{"compound": "amorphous InGaZnO₄ quenched at 270 K/ps", "system": "Zn atom (bonded to 4 O; 3.85 Å from the defect) at interstitial H (charge -1; as H on metal; nearest metals Ga at 1.7 Å, Ga at 1.8 Å, Ga at 2.5 Å, In at 2.8 Å and Ga at 3.2 Å)", "method": "HSE06 on r2SCAN geometries", "remark": "such values missed their lab check; a learned potential made the glass; usually not the lowest form at this charge; includes a lasting rearrangement of the glass", "⁶⁷Zn quadrupolar coupling constant C_Q [MHz]": -33.8}
{"compound": "amorphous indium zinc oxide with an atomic In:Zn ratio of 1:3", "system": "Zn atom (bonded to 4 O; 3.45 Å from the defect) at interstitial H (charge -1; as a hydroxyl; nearest metals Zn at 2.3 Å, Zn at 2.3 Å, Zn at 2.4 Å, Zn at 2.5 Å and Zn at 2.7 Å)", "method": "HSE06 on r2SCAN geometries", "remark": "such values missed their lab check; a learned potential made the glass; it may ionize in a larger cell; metals trap two of the electrons, and in HSE06 such forms are almost never as stable as charge +1; includes a lasting rearrangement of the glass", "⁶⁷Zn quadrupolar coupling constant C_Q [MHz]": 16.2}